Compound  System  Method  Remark  Harmonic normal-mode frequency [1/cm]
α-cristobalite SiO2(101) with 4.9 single silanols per nm²  band of the Si-O stretch of OH bonded to Si (mixed with the motion of the slab's own bonds; one mode per cell) at the reacting site before the step O-HfCl3* + H2 → O-HfHCl2* + HCl (earlier: HfCl4 binds at O-H and loses Cl as HCl), 1.6 nm² cell  DFT-PBEsol  such values missed their lab check in r2SCAN+rVV10  908